First-principles data

[rev-vdW-DF2] Ti5Ru3Ga2 [P3m1]: mean density of states in a window of roughly ±0.2 eV centred on EF = 0.902 states/eV per atom